orthorhombic PbGe$_2$S$_4$ (Ama2)
functional: r2SCAN+rVV10
ΔE$_f$: -0.41 eV/atom

Heusler Pd2HfSn (Fm-3m)
functional: DFT (r2SCAN)
solar absorptance of a flat surface: 50 %
localised surface plasmon Q factor (−ε$_1$/ε$_2$) for 633 nm light: 0.00
R(633 nm): 53 %
visible light transmission (VLT) at 10 nm film thickness: 29 %

orthorhombic Pb$_2$NbMoSe$_4$ (Pmm2)
functional: rev-vdW-DF2
calculated band gap: 0.00 eV

trigonal Bi$_2$Sb (P-3m1)
functional: DFT (r2SCAN)
hyperbolic bandwidth: 0.00 eV
chroma C*: 0.00
L*: 99
redness (a*): 0.00
b* color value (+ yellow, − blue): 0.00
minimum plasma frequency over polarization directions: 10.77 eV

tetragonal VSiAs (I4mm)
functional: DFT (r2SCAN)
net magnetic moment μ: 0.00 μB/atom

cubic LiRuAl$_2$ (Fm-3m)
functional: DFT (r2SCAN)
calculated density: 5.01 g/cm3
cohesive energy of the solid: 4.28 eV/atom
density of states at the Fermi level: 0.366 per eV per atom

orthorhombic InI (Cmcm)
functional: hybrid DFT (HSE06)
calculated minimum direct band gap: 1.68 eV

orthorhombic Ca$_2$Nb$_2$O$_7$ (Pna2$_1$)
functional: DFT (r2SCAN)
calculated density: 4.41 g/cm3
decomposition energy (negative if stable): 38 meV/atom
cohesive energy of the solid: 6.52 eV/atom
measured: Ca2Nb2O7 (P21): density = 4.39 g/cm³